c-Si, substitutional C atom adjacent to an interstitial C atom (C_{Si}–C_{i}), charge 0, spin 1, about D2d symmetry, nucleus: Si with 1 C at 1.90 Å and 3 Si at 2.35 to 2.43 Å, 1.9 Å from the atom with the most spin, mean of 4 alike / HSE (remark: the isotropic part lacks core polarization) / ²⁹Si HFC A_xx (principal value of smallest magnitude): -35.7 MHz / ²⁹Si A-tensor principal component of second-largest magnitude: -37.5 MHz / largest-magnitude principal value of the ²⁹Si hyperfine tensor: -46.0 MHz
beta-Si3N4 [P6_3/m, #176], N vacancy adjacent to an interstitial H atom (V_{N}–H_{i}), charge -1, spin 1/2, on the N site with 3 Si at a mean 1.74 Å, about C1 symmetry, nucleus: Si with 3 N at 1.79 to 1.82 Å, 2.79 Å from the atom with the most spin / HSE (remark: this charge is never the stable one; the isotropic part lacks core polarization) / ²⁹Si HFC A_xx (principal value of smallest magnitude): 22.9 MHz / ²⁹Si A-tensor principal component of second-largest magnitude: 54.1 MHz / largest-magnitude principal value of the ²⁹Si hyperfine tensor: 61.4 MHz
4H-SiC [P63mc], Al on Si's site next to a vacancy of C, 4H polytype, charge 0, spin 1/2, on the hexagonal site of C and the quasi-cubic site of Si, about Cs symmetry, nucleus: Si with 3 C at 1.87 to 1.90 Å, 3.22 Å from the atom with the most spin, mean of 2 alike / HSE (remark: the isotropic part lacks core polarization) / ²⁹Si HFC A_xx (principal value of smallest magnitude): -56.5 MHz / ²⁹Si A-tensor principal component of second-largest magnitude: -58.7 MHz / largest-magnitude principal value of the ²⁹Si hyperfine tensor: -87.8 MHz